First-principles data

[r2SCAN] Sr2Sc2Ge2O (space group I4/mmm, No. 139) (remark: without scattering by electrons; metallic, and in good metals electrons carry most of the heat; the lattice part leaves out scattering by electrons, so may be too high): aa component of the lattice thermal conductivity tensor at room temperature (BTE with r2SCAN force constants) = 8.42 W/(m K), b-axis κl at room temperature obtained by solving the BTE with the r²SCAN functional = 8.42 W/(m K), c-axis lattice thermal conductivity at room temperature from the Boltzmann transport equation with r2SCAN = 2.60 W/(m K), average lattice thermal conductivity κL at room temperature without isotope scattering (Boltzmann transport equation, r2SCAN) = 6.61 W/(m K), LTC in the direction of easiest heat flow at room temperature from the phonon Boltzmann equation at the r2SCAN level = 8.42 W/(m K)
[r2SCAN+U] NaLuCu6O8 (space group Pm-3): compression modulus = 165 GPa
[r2SCAN] Ca3VN3 (space group Cmcm, No. 63), (010) surface plane: E_surf = 0.79 J/m²
[r2SCAN] CuIn3Sb2Te2 (space group P-4m2, No. 115), (001) surface plane: ionization potential = 5.42 eV